Simulation summary

K3DyNb2O8 (P-3m1) by r2SCAN (remark: 4f moments left out) → magnetization M 0.00 μB per atom
Cs2PtS2 (Immm, No. 71) by r2SCAN+rVV10 → bulk modulus K 40 GPa
Ba2GeSe (Cmcm, No. 63) by r2SCAN+rVV10 (remark: without scattering by electrons; metallic, and in good metals electrons carry most of the heat; the lattice part leaves out scattering by electrons, so may be too high) → a-axis lattice thermal conductivity at 300 K (r2SCAN, phonon BTE) 4.47 W/m-K, BTE-calculated b-direction phonon thermal conductivity κph at 300 K in r2SCAN 1.44 W/m-K, c-axis lattice thermal conductivity at 300 K from the Boltzmann transport equation with r2SCAN 4.59 W/m-K, directionally averaged lattice thermal conductivity κl at 300 K for a monoisotopic composition (Peierls–Boltzmann equation, r2SCAN) 3.54 W/m-K, LTC in the direction of easiest heat flow at 300 K from the phonon Boltzmann equation at the r2SCAN level 4.59 W/m-K
AgMg2GaTe4 (I-4, No. 82), temperature: 300 by r2SCAN → c-axis lattice thermal conductivity at 300 K from the Boltzmann transport equation with r2SCAN 2.68 W/m-K
Tb2Fe17C2 (C2/m, No. 12) by r2SCAN+DMFT at 600 K with a fixed double counting (remark: 4f levels left out) → visible light transmittance of a 10 nm metal film (DMFT) 19 %, PM-phase bandgap Eg in the DMFT calculation of optical spectra 0.0 eV, DMFT optical spectral weight below 0.5 eV relative to band theory 81 %, DMFT absorption coefficient at 5000 nm 31.2 per μm, DMFT-calculated reflectivity R at λ = 5000 nm 85 %, DMFT solar absorptance of a flat surface 32.4 %
ZnGaAlS4 (I-4, No. 82) by r2SCAN+rVV10 → atomic volume 20.6 Å³/atom
AuAsS (P2_1, No. 4) by r2SCAN+rVV10 → atomic volume 22.5 Å³/atom
Te2SeO7 (Pmn2_1, No. 31) by HSE06+D3 → E_form -0.83 eV per atom
rock-salt YTe, wavelength: 800, thickness: 10 by PBEsol → CIELAB b* 1, chroma 23, solar absorptance αs (flat surface) 45 %, luminous transmittance in daylight (10 nm film) 73 %, photon-energy span of the hyperbolic band 0.00 eV, difference in reflectivity between polarization directions at a wavelength of 800 nm 0 points
FePO4 (Imma, No. 74), (010) surface plane by r2SCAN+U (remark: may be polar) → surface energy γ 0.99 J/m²
AgRu2V3O12 (P-1, No. 2), gap: own, wavelength: 248, period: 100, width: 30, height: 150 by Meep, on r2SCAN+U → polarization extinction ratio (PER) of the wire grid at 248 nm 20.8 dB, wire-grid polarizer transmittance at 248 nm 48 %
NbO2F (Cc), (31-1) surface by r2SCAN → surface energy γ 0.81 J/m²
Mg3ZnN (Pm-3m) by linear response in r2SCAN → electron-phonon interaction constant λ 0.39
Al4SnS8 (R3m) by HSEsol, of the electrons alone, at long wavelengths → birefringence 0.076, refr. index 2.441
Sr6YAl(BO3)6 (R-3, No. 148) by Boltzmann equation in r2SCAN → relative coherence contribution to the lattice thermal conductivity at 300 K (BTE, r2SCAN) 16.10 %, ratio of κL in the most conductive direction to that in the least conductive at 300 K (Boltzmann transport, r²SCAN) 1.12, lowest directional κL at 300 K (r2SCAN) 2.30 W/m-K, mean relative phonon linewidth at 300 K (BTE, r2SCAN) 2.30 %, average lattice thermal conductivity at 300 K from the Boltzmann transport equation with r2SCAN 2.39 W/m-K
YPd2Ge (Pnma, No. 62) by r2SCAN → bulk modulus K 127 GPa
Sc2TiN3 (I4/mmm, No. 139) by r2SCAN → r2SCAN Fermi-surface spread of the superconducting gap Δk, including any spin-orbit correction 319 %, defect-free London length λL calculated with r2SCAN, including the spin-orbit correction if any 47 nm, clean-limit coherence length (r2SCAN, with any SOC correction) 506 nm, product λ⟨ω²⟩ of EPC constant and mean square phonon frequency in r2SCAN, with any SOC correction 841 meV², logarithmic average phonon frequency ω_log in r2SCAN, including any spin-orbit correction 34.7 meV
wurtzite BeSe by r2SCAN → magnetization M 0.00 μB per atom
Zn2CoTeO6 (C2/c, No. 15) by derived from displacements and Berry phases for the dielectric response (r2SCAN+U) → wavenumber of the lowest infrared-active vibration 101 cm-1
KPt4Ge2 (P4_2/mnm, No. 136) by r2SCAN → theoretical density 12.96 g cm⁻³, formation energy ΔEcp relative to the most competing phases 16 meV/atom, energy of cohesion 4.91 eV per atom, DOS at the Fermi level 0.31 per eV per atom
LiMg2Ag2 (Cmcm, No. 63), (110) surface plane by r2SCAN → work function 3.25 eV
AgCuCdSiSe4 (I-4, No. 82), temperature: 300, mass of: Se, mass: 127.6 by Boltzmann equation in r2SCAN, with Se's mass set to 127.6 → average lattice thermal conductivity at 300 K (BTE, r2SCAN) with the atomic mass of one element changed 1.17 W/m-K, maximum directional κL at 300 K from the r2SCAN phonon Boltzmann transport equation with one element's mass modified 1.27 W/m-K, r2SCAN BTE phonon thermal conductivity κph in the direction of poorest heat conduction at 300 K, with one element assigned a different mass 0.99 W/m-K, ratio of κph along the most conductive direction to that along the least conductive at 300 K with one element assigned a different mass (Boltzmann transport, r²SCAN meta-GGA) 1.28, r2SCAN BTE isotope-pure κph at T = 300 K, averaged over directions, with one element assigned a different mass 1.20 W/m-K, average phonon linewidth-to-frequency ratio at 300 K from the r2SCAN Boltzmann transport equation with the mass of one element modified 3.97 %
Ti3O5 (C2/m), (001) surface by r2SCAN → work function 4.54 eV
Sc6TeO12 (R-3, No. 148) by r2SCAN → a-axis lattice thermal conductivity at 300 K (r2SCAN, phonon BTE) 7.24 W/m-K, BTE-calculated b-direction phonon thermal conductivity κph at 300 K in r2SCAN 7.24 W/m-K, c-axis lattice thermal conductivity at 300 K from the Boltzmann transport equation with r2SCAN 9.27 W/m-K, cutoff MFP giving half of the total lattice thermal conductivity at 300 K by the BTE with the r2SCAN meta-GGA 57.9 nm, directionally averaged lattice thermal conductivity κl at 300 K for a monoisotopic composition (Peierls–Boltzmann equation, r2SCAN) 7.94 W/m-K, four-phonon contribution to the total scattering rate of heat-carrying phonons at 300 K (BTE, r2SCAN) 10.0 %